DFT results

NbSiSe (P4/nmm), +1.6% isotropic strain within the (001) plane by r2SCAN+D3(BJ) -> strain normal to the (001) plane -1.686 %
Fe2PtNi3 (R-3m) by EAM (force field) -> shear modulus (Hill average) 54.00 GPa, Young's modulus (Hill average) 147.2 GPa, elastic constant C11 271.8 GPa, elastic constant C12 165.9 GPa, elastic constant C13 105.6 GPa, elastic constant C33 310.5 GPa
InCo2Nb2 (P4/mbm), +3% axial strain in the [100] direction by SevenNet-0 (machine-learned potential) -> volume 15.6 Å³/atom
ZnYAlSeTe3 (P1) by MACE-MPA-0 (machine-learned potential) -> energy of formation -0.80 eV/atom
Zr5S2Se4Te4 (P3m1) by r2SCAN+D3(BJ) -> calculated band gap 0.00 eV
InAg2SbSe4 (F222) by MS-B86bl -> density of states within about 0.4 eV of the Fermi level 0.262 states/eV per atom
Al3Cu3Ni3NbTi2 (Imm2) by PBEsol -> density of states within about 0.4 eV of the Fermi level 0.389 states/eV per atom
La4CuAg5 (Amm2) by PET-MAD-S 1.6 (machine-learned potential) (remark: without LO-TO splitting) -> top optical phonon 170 cm-1
Ni2ZrBaSb2 (R3m) by revTPSS (remark: doubtful: it includes the strain energy of another functional's geometry) -> energy of formation -0.65 eV/atom
Ti4MoWSe2Te10 (Cm), -3% uniaxial strain along [010] by HSE06 -> density of states within about 0.4 eV of the Fermi level 0.486 states/eV per atom
GaIn3PAs3 (P3m1), -0.75% isotropic strain within the (0001) plane by rMS-RPBEl -> calculated band gap 0.00 eV
PbS (I4/mmm) by LDA -> bulk modulus 66 GPa; vs expt.: PbS (Fm-3m): bulk modulus = 52 GPa